{"formula": "AgAs2AuEu2", "sg": "P-6m2, no. 187", "case": "+1% uniaxial strain along [1-100]", "xc": "MACE-MPA-0 (machine-learned potential)", "strain-induced change in total energy [meV/atom]": 0.558, "uniaxial stress (+ tensile, − compressive) [GPa]": 0.733}
{"formula": "CoGaRuTa", "sg": "F-43m, no. 216", "case": "+2% biaxial strain in the (111) plane", "xc": "PET-OMat-S (machine-learned potential)", "strain-induced change in total energy [meV/atom]": 13.23, "mean biaxial stress (tension positive) [GPa]": 7.268}
{"formula": "GaN3Sc2", "sg": "Cmcm, no. 63", "case": "-1.5% biaxial strain in the (100) plane", "xc": "DFT-PBEsol", "strain-induced change in total energy [meV/atom]": 4.605, "mean biaxial stress (tension positive) [GPa]": -3.802}
{"formula": "AlFe4Si3", "sg": "P4/mmm, no. 123", "case": "-1.6% biaxial strain in the (100) plane", "xc": "MACE-MPA-0 (machine-learned potential)", "strain-induced change in total energy [meV/atom]": 9.706, "mean biaxial stress (tension positive) [GPa]": -9.842}
{"formula": "CoIr3Ru2", "sg": "Amm2, no. 38", "case": "-1% uniaxial strain along [100]", "xc": "SevenNet-0 (machine-learned potential)", "strain-induced change in total energy [meV/atom]": 1.072, "uniaxial stress (+ tensile, − compressive) [GPa]": -2.523}
{"formula": "double perovskite Ba2CuO6Os", "case": "-3% biaxial strain in the (001) plane", "xc": "DFT-PBEsol", "remark": "doubtful", "strain-induced change in total energy [meV/atom]": 6.407}
{"formula": "Fe2Co5Ni", "sg": "I4/mmm", "case": "-3% uniaxial strain along [001]", "xc": "EAM (force field)", "strain-induced change in total energy [meV/atom]": 1.243, "uniaxial stress (+ tensile, − compressive) [GPa]": -1.003}
{"formula": "Ir10TaTi", "sg": "Pmmm, no. 47", "case": "+2% biaxial strain in the (001) plane, other dimensions held", "xc": "PET-OMat-S (machine-learned potential)", "strain-induced change in total energy [meV/atom]": 25.03, "mean biaxial stress (tension positive) [GPa]": 12.85}
{"formula": "Ca6MoO12W", "sg": "R-3, no. 148", "case": "+3% uniaxial strain along [11-20]", "xc": "DFT (r2SCAN)", "strain-induced change in total energy [meV/atom]": 5.641, "uniaxial stress (+ tensile, − compressive) [GPa]": 4.464}
{"formula": "NbO6VZn", "sg": "Cm, no. 8", "case": "-1% uniaxial strain along [100]", "xc": "PET-OMat-S (machine-learned potential)", "strain-induced change in total energy [meV/atom]": 0.440, "uniaxial stress (+ tensile, − compressive) [GPa]": -1.143}
{"formula": "A15 IrTi3", "case": "+0.75% uniaxial strain along [110]", "xc": "DFT (r2SCAN)", "strain-induced change in total energy [meV/atom]": -1.783, "uniaxial stress (+ tensile, − compressive) [GPa]": -0.684}
{"formula": "As5P", "case": "nanosheet, +3% biaxial strain in its plane", "xc": "DFT (LDA)", "strain-induced change in total energy [meV/atom]": 18.05, "mean in-plane stress (σ_xx + σ_yy)/2 (negative in compression) [N/m]": 2.287}
{"formula": "CoCuPt4Ru2", "sg": "P4/mmm, no. 123", "case": "-0.5% biaxial strain in the (001) plane", "xc": "rVV10", "strain-induced change in total energy [meV/atom]": 0.660, "mean biaxial stress (tension positive) [GPa]": -1.572}
{"formula": "Pb3S2Sn3Te4", "sg": "Pm, no. 6", "case": "-0.5% uniaxial strain along [100]", "xc": "N12", "strain-induced change in total energy [meV/atom]": 0.106, "uniaxial stress (+ tensile, − compressive) [GPa]": -0.194}
{"formula": "baddeleyite-type titanium(IV) oxide", "sg": "P21/c, no. 14", "case": "+3% uniaxial strain along [010], other dimensions held", "xc": "DFT (r2SCAN)", "strain-induced change in total energy [meV/atom]": 9.778, "uniaxial stress (+ tensile, − compressive) [GPa]": 10.79}
{"formula": "Ni5LiP", "sg": "P4/mmm", "case": "+3% uniaxial strain along [110]", "xc": "PET-OMat-S (machine-learned potential)", "strain-induced change in total energy [meV/atom]": 4.981, "uniaxial stress (+ tensile, − compressive) [GPa]": 4.443}